Computed values

| formula | symmetry | system | method | result |
|---|---|---|---|---|
| tetragonal Nb2MoGa | P4_2/mmc | spin-orbit: if heavy | r²SCAN | logarithmic average phonon frequency ω_log in r2SCAN, including any spin-orbit correction 14.6 meV; r2SCAN London penetration depth λ_L in the clean limit, including any SOC correction 78 nm; ξ_0 (clean limit, r2SCAN + any SOC correction) 16 nm; r2SCAN Fermi-surface spread of the superconducting gap Δ_k, including any spin-orbit correction 55 %; λ × mean-squared phonon energy from r2SCAN (SOC correction included, if any) 331 meV²; defect-free depairing current density j_dp 102 MA/cm² |
| hexagonal LiAgGe | P6_3/mmc | spin-orbit: if heavy | r²SCAN | logarithmic average phonon frequency ω_log in r2SCAN, including any spin-orbit correction 7.1 meV; r2SCAN London penetration depth λ_L in the clean limit, including any SOC correction 42 nm; ξ_0 (clean limit, r2SCAN + any SOC correction) 201 nm; r2SCAN Fermi-surface spread of the superconducting gap Δ_k, including any spin-orbit correction 55 %; λ × mean-squared phonon energy from r2SCAN (SOC correction included, if any) 124 meV² |